Calculated properties

BiAgCa (space group No. 189); r2SCAN+rVV10; V/N 25.9 Å^3/atom
Al3Ir2Sr (space group No. 63); r²SCAN; V/N 19.0 Å^3/atom